First-principles data

| compound | space group | system | functional | remark | surface energy [J/m²] |
|---|---|---|---|---|---|
| monoclinic SrPt₃Ga₆ | P2₁/m | (100) slab | r²SCAN | - | 1.0 |
| HfTiNi2Ge2 | P-4m2 | (112) surface, no spin | r²SCAN | - | 2.4 |
| orthorhombic HgSnSe₃ | C222 | (401) slab | r²SCAN+rVV10 | may be polar | 0.5 |
| Mn5Pt7 | Pmmm | (100) surface | r²SCAN | - | 2.0 |
| rhombohedral Cr₃Re₂C₄ | R3m | (101̄4) slab, treated as non-magnetic | r²SCAN | - | 3.2 |
| cubic Ta₃Ru | Fm3̄m | (211) slab | r²SCAN | - | 3.0 |
| orthorhombic YMoB₄ | Pbam | (110) slab | r²SCAN+rVV10 | - | 3.0 |
| Bi4As4O11S | Pc | (11-1) surface | r²SCAN+D4 | - | 0.6 |
| stannite Cu₂ZnGeTe₄ | - | (102) slab | r²SCAN | - | 0.4 |
| tetragonal TaNbZn₄Ga₂ | P4/mmm | (112) slab | r²SCAN | - | 1.7 |
| Hf3CoRh2Bi3 | I-4m2 | (112) surface, no spin | r²SCAN | - | 1.6 |
| SmNiC2 | Amm2 | (211) surface, no spin | r²SCAN | - | 1.7 |